Simulation summary

Within r2SCAN ΔSCF, Mg on Zr's site next to Nb on Zr's site in monoclinic ZrO2 (P21/c) (charge -1, atom: Mg with 7 O at 2.08 to 2.48 Å, part of the defect) (remark: such values missed their lab check, which had only other elements; the frozen core may make Mg's shifts 10 to 20% too large) is found to have a Mg 2p core-level shift with respect to Mg_Zr in the -2 charge state of 0.30 eV, a Mg 2p initial-state CLS vs. Mg_Zr (q = -2) of 0.29 eV and a final-state contribution to the Mg 2p core-level shift relative to Mg on the Zr site in charge state -2 of 0.01 eV.

the gas-phase silylation reaction RuF5 + SiHCl3 → Ru(SiCl3)F4 + HF was studied in PBE0-D3(BJ)//ωB97X-D3(BJ) (remark: not checked against measurements; a far lower saddle may exist), where its ΔH‡(298 K) from separated reactants on the quartet surface equals 57.2 kJ mol⁻¹.

Al(iPr-amd)(CH$_{3}$)$_{2}$* → Al(CH$_{3}$)$_{2}$* + iPr-amd* on Ni$_{2}$Al$_{3}$(10-11) (Al-terminated) (iPr-amd: N,N'-diisopropylacetamidinate) was studied in harmonic transition-state theory on rev-vdW-DF2 (remark: this method missed its lab check on barriers; the saddle has no imaginary mode on a rigid slab; the barrier may be far too high, as the path may not begin at the reactant's lowest pose; the saddle is mainly another motion than the bond's breaking), where its lg(k$_{fwd}$/s⁻¹) at 200 °C equals 7.4, its lg(k$_{fwd}$/s⁻¹) at 300 °C equals 8.5, its lg(k$_{fwd}$/s⁻¹) at 400 °C equals 9.3, its log10 of the reverse rate constant in s⁻¹ at 300 °C, per site at unit coverages equals 3.8 and its base-10 logarithm of the reactive sticking coefficient at 300 °C equals 0.0.

(001)-oriented polar orthorhombic Hf$_{0.5}$Zr$_{0.5}$O$_{2}$ (space group Pca2_1) between short-circuited nitrogen-terminated TiN(111) electrodes (8 cation planes thick, ordered alloy, rock-salt TiN strained to fit the film, abrupt single-domain model, polarization counted from cubic fluorite, with 1 O removed for each outermost cation at its top interface, polarized away from the top interface, planes counted from the interface that the polarization points away from) was studied in r2SCAN+rVV10 (remark: not checked against measurements), where its average Bader charge of the cations in cation plane 7 equals 2.67 e and its average Bader charge of the cations in cation plane 8 equals 2.59 e.